Calculated properties

AgIn₅S₄Se₄ in P4̄2m | DFT (r2SCAN) | mean electron effective mass: 0.17 electron masses
BiSb₃P₄Te₄ in P1 | r2SCAN+D3(BJ) (remark: without LO-TO splitting) | highest zone-center phonon frequency: 415 cm⁻¹